Task: estimate the HSE06 on r2SCAN geometries result for an O atom (bonded to 1 In and 2 Ga; 3.88 Å from the defect) at an O vacancy holding one H (charge +1; as H on metal; the missing O was bonded to 2 In and 1 Zn; nearest metals In at 1.7 Å, In at 2.4 Å, Ga at 3.1 Å, Zn at 3.3 Å and In at 3.6 Å) in low-density amorphous InGaZnO4 (4.75 g/cm³) (remark: such values missed their lab check; a learned potential made the glass).
Answer: ¹⁷O quadrupole coupling constant (C_Q) 5.57 MHz